Simulation summary

Task: estimate the optB86b-vdW result for Y₃Ge₂ in P4/mbm, tetragonal.
Answer: volume 24.0 Å³ per atom